Computed values

Zr5Sc (P-62m)
functional: r²SCAN
mean Bader charge (Sc): 1.17 e
mean Bader charge (Zr): -0.22 e

Al2Fe5V (I4/mmm)
functional: r²SCAN
mean Bader charge (V): 0.84 e
mean Bader charge (Fe): -0.65 e
mean Bader charge (Al): 1.21 e

Co3Sb5As (P2/m)
functional: r²SCAN
mean Bader charge (Co): -0.14 e
mean Bader charge (Sb): 0.14 e
mean Bader charge (As): -0.25 e

BaSiSe3 (P21/c)
functional: r2SCAN+rVV10
mean Bader charge (Ba): 1.51 e
mean Bader charge (Si): 2.23 e
mean Bader charge (Se): -1.25 e

Ir3U2Si5 (Ibam)
functional: r²SCAN
mean Bader charge (U): 1.65 e
mean Bader charge (Ir): -1.92 e
mean Bader charge (Si): 0.49 e

CoZnRb6O5 (Cm)
functional: r2SCAN+U
mean Bader charge (Rb): 0.80 e
mean Bader charge (Zn): 1.05 e
mean Bader charge (Co): 1.01 e
mean Bader charge (O): -1.37 e

IrPTe (Pbca)
functional: r²SCAN
mean Bader charge (Ir): -0.22 e
mean Bader charge (P): 0.00 e
mean Bader charge (Te): 0.21 e

C24H32N10O10Zn (P-1)
functional: r2SCAN+rVV10
mean Bader charge (Zn): 1.36 e
mean Bader charge (C): 0.56 e
mean Bader charge (O): -1.27 e
mean Bader charge (N): -1.33 e
mean Bader charge (H): 0.35 e

Ca2Au3ZnGe4 (P-4m2)
functional: r²SCAN
mean Bader charge (Ca): 1.46 e
mean Bader charge (Au): -0.97 e
mean Bader charge (Zn): 0.26 e
mean Bader charge (Ge): -0.07 e

Bi3Ni (Pnma)
functional: r2SCAN+rVV10
mean Bader charge (Ni): -0.30 e
mean Bader charge (Bi): 0.10 e

V2Gd2O7 (Fd-3m)
functional: r2SCAN+U
mean Bader charge (Gd): 2.17 e
mean Bader charge (V): 2.25 e
mean Bader charge (O): -1.26 e

Ca2PtAuAl4 (Amm2)
functional: r²SCAN
mean Bader charge (Ca): 1.37 e
mean Bader charge (Pt): -3.86 e
mean Bader charge (Au): -3.31 e
mean Bader charge (Al): 1.11 e